Within DFT (PBEsol), SrMgAu (space group Pnma) is found to have a theoretical E_gap of 0.00 eV. The (100) facet of Au5Ag (space group Cmmm, no. 65) (film thickness 12.4 Å) was studied in r2SCAN meta-GGA, where its N(E) within ~0.2 eV of EF equals 0.258 states/eV per atom. Within MS2, ordered Sn2.5Si0.5N4 (space group Pm, no. 6) is found to have an average volume per atom of 15.1 A^3/atom. The (001) surface of PdTeI (space group P42/mmc) (8.4 Å film) was studied in rMS-RPBEl (remark: doubtful: it includes the strain energy of another functional's geometry), where its γ_surf equals 0.09 J/m2. Within HSE06 hybrid DFT, the (010) facet of Pb4O2SBr2 (space group C2/m, no. 12) (film thickness 6.1 Å) is found to have a γ_surf of 0.39 J/m2. The (100) surface of W2CoPt (space group I4/mmm) (9.4 Å film) was studied in r2SCAN+rVV10, where its γ_surf equals 3.69 J/m2. Ge2SeTe (space group P21/m) was studied in rev-vdW-DF2 (remark: doubtful: the gap is so narrow that the bands may be inverted), where its mh* (harmonic average over directions) equals 0.121 m_0. Within DFT (PBEsol), W incorporated on the Ta sublattice (6-fold site) in ZrTa2 (space group P63/mmc, no. 194) (1/24 substitution) is found to have a substitution energy E_sub of -0.28 eV. The (100) facet of TaFePt2 (space group I4/mmm, no. 139) (film thickness 3.8 Å) was studied in HSE06 hybrid DFT (remark: doubtful), where its spin polarisation of the electronic states near the Fermi level equals 13.91 %. The (11-20) facet of VNiGa (space group P-6m2, no. 187) (film thickness 6.1 Å) was studied in DFT (PBEsol), where its work function φ equals 4.80 eV. Within HSE06 hybrid DFT, Na2YInI6 (space group R3, no. 146) is found to have a theoretical maximum gap around the Fermi energy of 3.408 eV and a theoretical E_gap (HOMO-LUMO) of 3.408 eV. CuSn2 (space group Fm-3m, no. 225) was studied in r2SCAN meta-GGA (remark: doubtful), where its N(E) within ~0.4 eV of EF equals 0.454 states/eV per atom.